formula	case	theory	remark	net Co growth per cycle (100 °C) [atoms/nm²]	net Co growth per cycle (200 °C) [atoms/nm²]
Co thermal ALD on Co(0001) with Co(acac)2 as precursor, O2 as first co-reactant and NH3 as second co-reactant	doses: 10 Pa for 2 s then 100 Pa for 10 s then 100 Pa for 10 s, with 5 s purges, acac: acetylacetonate	a mean-field microkinetic model on rev-vdW-DF2 (worse than guessing on published processes)	this model missed its lab check; may miss an oxide, with no Hubbard U; the model has no sink for the precursor's carbon, so any that stays limits growth; saturation is unsure, as dense layers rebuild the surface; no growth of Co, with solid Co3O4 favoured; that may be false, as this functional puts deposition too far uphill	0.00	0.00